First-principles data

SiF3–CH3 + H3O⁺(aq) (Si–C acid hydrolysis, low-k OSG cluster model) (3 further explicit waters, etchant at 1 mol/L, associative path) was studied in B3LYP-D4/C-PCM (remark: this method missed its lab check; probably too high, as the hydronium must stay beside the bond), where its Gibbs energy change at 25 °C on going from the structure at the foot of the ωB97M-V barrier to the one at its top equals 190.1 kJ mol⁻¹. Within B3LYP-D4/C-PCM, H3PO4 attack on a Si(OH)F2-OSiH3 cluster representing SiO2 with Si–O bond rupture in aqueous medium (3 further explicit waters, etchant at 1 mol/L, associative path) (remark: this method missed its lab check) is found to have a Gibbs energy change at 25 °C on going from the structure at the foot of the ωB97M-V barrier to the one at its top of 46.9 kJ mol⁻¹. the aqueous cleavage of the Si-H bond of Si(GeH3)(SiH3)2-H (a cluster model of SiGe) by HF (3 further explicit waters, etchant at 1 mol/L, associative path) was studied in B3LYP-D4/C-PCM (remark: this method missed its lab check), where its Gibbs energy change at 25 °C on going from the structure at the foot of the ωB97M-V barrier to the one at its top equals 104.1 kJ mol⁻¹. Within B3LYP-D4/C-PCM, Si-N bond breaking in silicon nitride (modeled by the cluster Si(NH2)2(OH)-NHSiH3) by an aqueous HF/HOAc etchant (3 further explicit waters, etchant at 1 mol/L, its parts already together, associative path) (remark: this method missed its lab check; probably overstates the barrier, as another protonated group would leave first; a lower path may exist; ωB97M-V's Si-N barriers are far below those from measured etch rates) is found to have a Gibbs energy change at 25 °C on going from the structure at the foot of the ωB97M-V barrier to the one at its top of 60.4 kJ mol⁻¹. Within B3LYP-D4/C-PCM, the aqueous cleavage of the Si-O bond of SiF2-O in the ring SiF2O(SiH2O)3 (a cluster model of SiO2) by F⁻ (3 further explicit waters, etchant at 1 mol/L, associative path) (remark: this method missed its lab check) is found to have a Gibbs energy change at 25 °C on going from the structure at the foot of the ωB97M-V barrier to the one at its top of 48.8 kJ mol⁻¹. Within B3LYP-D4/C-PCM, the wet chemical oxidation of the Ge-Sn bond in GeSn (cluster model Ge(OH)3-SnH3) by aqueous H2O2 (3 further explicit waters, etchant at 1 mol/L, multistep oxidation) (remark: this method missed its lab check) is found to have a Gibbs energy change at 25 °C on going from the structure at the foot of the ωB97M-V barrier to the one at its top of 99.8 kJ mol⁻¹. the oxidation by aqueous H2O2 of the Si–Si bond in silicon modeled as a SiH2(OH)–SiH2SiH3 cluster (3 further explicit waters, etchant at 1 mol/L, multistep oxidation) was studied in B3LYP-D4/C-PCM (remark: this method missed its lab check), where its Gibbs energy change at 25 °C on going from the structure at the foot of the ωB97M-V barrier to the one at its top equals 95.6 kJ mol⁻¹. Within B3LYP-D4/C-PCM, aqueous-phase rupture of the Si–O linkage by the HF2⁻ ion in a silylated oxide or low-permittivity film modeled as the cluster Si(CH3)3-OSi(OH)3 (3 further explicit waters, etchant at 1 mol/L, associative path) (remark: this method missed its lab check) is found to have a Gibbs energy change at 25 °C on going from the structure at the foot of the ωB97M-V barrier to the one at its top of 96.2 kJ mol⁻¹. Ga-O bond cleavage by HF in aqueous solution in Ga(OH)2(H2O)-OSn(OH)3 (a cluster model for In, Ga, Zn or Sn oxides such as IGZO or ITO) (3 further explicit waters, etchant at 1 mol/L, a path on which the metal first binds the new group) was studied in B3LYP-D4/C-PCM (remark: this method missed its lab check; the metal has fewer neighbors than in many solids, so may react far more easily than its film; the metal may hold too few waters; ωB97M-V's barriers on metals are below measured ones; forms with a further bridge, which can be much lower, were left out), where its Gibbs energy change at 25 °C on going from the structure at the foot of the ωB97M-V barrier to the one at its top equals 47.8 kJ mol⁻¹. Si–Si bond breaking by F⁻ attack on SiH2F-SiH3 in water (cluster model for Si) (3 further explicit waters, etchant at 1 mol/L, associative path) was studied in B3LYP-D4/C-PCM (remark: this method missed its lab check; rough, as its top isn't a saddle), where its Gibbs energy change at 25 °C on going from the structure at the foot of the ωB97M-V barrier to the one at its top equals 81.0 kJ mol⁻¹. Si-O bond breaking (Ti silicate cluster: Si(OH)3-OTi(OH)3, etchant: HF, solvent: water) (3 further explicit waters, etchant at 1 mol/L, associative path) was studied in B3LYP-D4/C-PCM (remark: this method missed its lab check; the metal has fewer neighbors than in many solids, so may react far more easily than its film; the metal may hold too few waters; forms with a further bridge, which can be much lower, were left out), where its Gibbs energy change at 25 °C on going from the structure at the foot of the ωB97M-V barrier to the one at its top equals 41.3 kJ mol⁻¹. Within B3LYP-D4/C-PCM, the aqueous cleavage of the Si-Si bond of SiH(SiH3)2-SiH3 (a cluster model of silicon) by water (helped by NH3) (3 further explicit waters, etchant at 1 mol/L, associative path) (remark: this method missed its lab check) is found to have a Gibbs energy change at 25 °C on going from the structure at the foot of the ωB97M-V barrier to the one at its top of 118.8 kJ mol⁻¹. Within B3LYP-D4/C-PCM, the aqueous cleavage of the Si-N bond of SiF3-N(SiH3)2 (a cluster model of silicon nitride) by H3PO4 with H3O⁺ (3 further explicit waters, etchant at 1 mol/L, its parts already together, associative path) (remark: this method missed its lab check; ωB97M-V's Si-N barriers are far below those from measured etch rates) is found to have a Gibbs energy change at 25 °C on going from the structure at the foot of the ωB97M-V barrier to the one at its top of 31.4 kJ mol⁻¹. the cleavage of the Si–Si bond in the Si cluster model SiH2F-SiH3 by aqueous HF2⁻ (3 further explicit waters, etchant at 1 mol/L, associative path) was studied in B3LYP-D4/C-PCM (remark: this method missed its lab check), where its Gibbs energy change at 25 °C on going from the structure at the foot of the ωB97M-V barrier to the one at its top equals 93.8 kJ mol⁻¹. Within B3LYP-D4/C-PCM, the aqueous reaction Si(NH2)3-NHSiF3 + HF + H3O⁺ (Si–N cleavage, silicon nitride cluster model) (3 further explicit waters, etchant at 1 mol/L, its parts already together, associative path) (remark: this method missed its lab check; probably overstates the barrier, as another protonated group would leave first; ωB97M-V's Si-N barriers are far below those from measured etch rates) is found to have a Gibbs energy change at 25 °C on going from the structure at the foot of the ωB97M-V barrier to the one at its top of 88.3 kJ mol⁻¹. Within B3LYP-D4/C-PCM, the aqueous cleavage of the Si-N bond of Si(OH)3-NH2 (a cluster model of silicon nitride) by HF2⁻ (3 further explicit waters, etchant at 1 mol/L, associative path) (remark: this method missed its lab check; ωB97M-V's Si-N barriers are far below those from measured etch rates) is found to have a Gibbs energy change at 25 °C on going from the structure at the foot of the ωB97M-V barrier to the one at its top of 28.2 kJ mol⁻¹. the aqueous cleavage of the Si-Si bond of SiH2(OH)-SiH2PH2 (a cluster model of phosphorus-doped silicon) by HF (3 further explicit waters, etchant at 1 mol/L, associative path) was studied in B3LYP-D4/C-PCM (remark: this method missed its lab check), where its Gibbs energy change at 25 °C on going from the structure at the foot of the ωB97M-V barrier to the one at its top equals 96.2 kJ mol⁻¹. Within B3LYP-D4/C-PCM, the aqueous cleavage of the Si-N bond of Si(NH2)3-NHCH3 (a cluster model of SiCN) by OH⁻ (3 further explicit waters, etchant at 1 mol/L, associative path) (remark: this method missed its lab check; ωB97M-V's Si-N barriers are far below those from measured etch rates) is found to have a Gibbs energy change at 25 °C on going from the structure at the foot of the ωB97M-V barrier to the one at its top of 82.8 kJ mol⁻¹. Within B3LYP-D4/C-PCM, the aqueous cleavage of the Si-O bond of Si(OH)3-OB(OH)2 (a cluster model of borosilicate glass) by water (3 further explicit waters, in pure water, associative path) (remark: this method missed its lab check) is found to have a Gibbs energy change at 25 °C on going from the structure at the foot of the ωB97M-V barrier to the one at its top of 76.7 kJ mol⁻¹. Within B3LYP-D4/C-PCM, the aqueous cleavage of the Zr-N bond of ZrF3-NHZr(OH)3 (a cluster model of the oxidised surface of a nitride of Zr) by acid hydrolysis with H3O⁺ (3 further explicit waters, etchant at 1 mol/L, hydrolysis) (remark: this method missed its lab check; the metal has fewer neighbors than in many solids, so may react far more easily than its film; the metal may hold too few waters; ωB97M-V's barriers on metals are below measured ones; forms with a further bridge, which can be much lower, were left out) is found to have a Gibbs energy change at 25 °C on going from the structure at the foot of the ωB97M-V barrier to the one at its top of 60.9 kJ mol⁻¹. Within B3LYP-D4/C-PCM, Si–N bond cleavage in Si(CH3)2(NH2)-NHSiH3 (a cluster model of SiCN) by HF2⁻ in aqueous solution (3 further explicit waters, etchant at 1 mol/L, associative path) (remark: this method missed its lab check; probably overstates the barrier, as another protonated group would leave first; ωB97M-V's Si-N barriers are far below those from measured etch rates) is found to have a Gibbs energy change at 25 °C on going from the structure at the foot of the ωB97M-V barrier to the one at its top of 64.2 kJ mol⁻¹. Within B3LYP-D4/C-PCM, the cleavage of the Si–O bond in Si(OH)3-OH by aqueous H3PO4 (3 further explicit waters, etchant at 1 mol/L, associative path) (remark: this method missed its lab check) is found to have a Gibbs energy change at 25 °C on going from the structure at the foot of the ωB97M-V barrier to the one at its top of 61.4 kJ mol⁻¹. Within B3LYP-D4/C-PCM, the aqueous cleavage of the Ge-H bond of Ge(SiH3)(OH)2-H (a cluster model of SiGe) by OH⁻ (3 further explicit waters, etchant at 1 mol/L, associative path) (remark: this method missed its lab check; ωB97M-V's barriers for Ge and SiGe are far above those from measured etch rates) is found to have a Gibbs energy change at 25 °C on going from the structure at the foot of the ωB97M-V barrier to the one at its top of 91.0 kJ mol⁻¹. aqueous-phase scission of the molybdenum–oxygen bond in MoO2(OH)-OMoO2OH (a molecular model for MoO3) by the F⁻ ion (3 further explicit waters, etchant at 1 mol/L, a path on which the metal first binds the new group) was studied in B3LYP-D4/C-PCM (remark: this method missed its lab check; the vibrations don't confirm a saddle; the metal has fewer neighbors than in many solids, so may react far more easily than its film; the metal may hold too few waters; ωB97M-V's barriers on metals are below measured ones; forms with a further bridge, which can be much lower, were left out), where its Gibbs energy change at 25 °C on going from the structure at the foot of the ωB97M-V barrier to the one at its top equals 22.2 kJ mol⁻¹. H2PO4⁻-induced splitting of the Ti–N bond in the oxidized titanium nitride surface model Ti(OH)3-NHTi(OH)3 under aqueous conditions (3 further explicit waters, etchant at 1 mol/L, a path on which the metal first binds the new group) was studied in B3LYP-D4/C-PCM (remark: this method missed its lab check; the metal has fewer neighbors than in many solids, so may react far more easily than its film; the metal may hold too few waters; ωB97M-V's barriers on metals are below measured ones; forms with a further bridge, which can be much lower, were left out), where its Gibbs energy change at 25 °C on going from the structure at the foot of the ωB97M-V barrier to the one at its top equals 22.5 kJ mol⁻¹. the attack of aqueous HO2⁻ on the Si model cluster Si(SiH3)(OH)2-SiH3 that splits the Si–Si bond while preserving the anion's O–O linkage (3 further explicit waters, etchant at 1 mol/L, associative path) was studied in B3LYP-D4/C-PCM (remark: this method missed its lab check), where its Gibbs energy change at 25 °C on going from the structure at the foot of the ωB97M-V barrier to the one at its top equals 41.3 kJ mol⁻¹. Within B3LYP-D4/C-PCM, the aqueous cleavage of the Si-O bond of Si(OPO(OH)2)(OSiH3)2-OSiH3 (a cluster model of SiO2) by HF (3 further explicit waters, etchant at 1 mol/L, associative path) (remark: this method missed its lab check) is found to have a Gibbs energy change at 25 °C on going from the structure at the foot of the ωB97M-V barrier to the one at its top of 50.3 kJ mol⁻¹. Within B3LYP-D4/C-PCM, the aqueous cleavage of the Si-O bond of Si(OSiH3)2F-OSiH3 (a cluster model of SiO2) by HO2⁻ (keeping its O-O bond) (3 further explicit waters, etchant at 1 mol/L, associative path) (remark: this method missed its lab check) is found to have a Gibbs energy change at 25 °C on going from the structure at the foot of the ωB97M-V barrier to the one at its top of 57.5 kJ mol⁻¹. Within B3LYP-D4/C-PCM, H2SO4 attack on a Ga(OH)2(H2O)-NHGa(OH)2(H2O) cluster representing GaN with Ga–N bond rupture in aqueous medium (3 further explicit waters, etchant at 1 mol/L, its parts already together, a path on which the metal first binds the new group) (remark: this method missed its lab check; the metal has fewer neighbors than in many solids, so may react far more easily than its film; the metal may hold too few waters; ωB97M-V's barriers on metals are below measured ones; forms with a further bridge, which can be much lower, were left out) is found to have a Gibbs energy change at 25 °C on going from the structure at the foot of the ωB97M-V barrier to the one at its top of 70.6 kJ mol⁻¹. Within B3LYP-D4/C-PCM, the aqueous cleavage of the Si-C bond of Si(CH2SiH3)2(OH)-CH2SiH3 (a cluster model of SiC or SiCO) by OH⁻ (3 further explicit waters, etchant at 1 mol/L, associative path) (remark: this method missed its lab check) is found to have a Gibbs energy change at 25 °C on going from the structure at the foot of the ωB97M-V barrier to the one at its top of 144.7 kJ mol⁻¹. GaCl2(H2O)–NH2 + H2O (aqueous Ga–N cleavage, GaN cluster model) (3 further explicit waters, in pure water, hydrolysis) was studied in B3LYP-D4/C-PCM (remark: this method missed its lab check; the metal has fewer neighbors than in many solids, so may react far more easily than its film; the metal may hold too few waters; ωB97M-V's barriers on metals are below measured ones), where its Gibbs energy change at 25 °C on going from the structure at the foot of the ωB97M-V barrier to the one at its top equals 48.8 kJ mol⁻¹. Within B3LYP-D4/C-PCM, the aqueous cleavage of the Si-Si bond of SiF-Si under the dimer of a nine-atom cage cut from Si(100) and capped with H (a cluster model of silicon) by HF (3 further explicit waters, etchant at 1 mol/L, associative path) (remark: this method missed its lab check) is found to have a Gibbs energy change at 25 °C on going from the structure at the foot of the ωB97M-V barrier to the one at its top of 104.3 kJ mol⁻¹.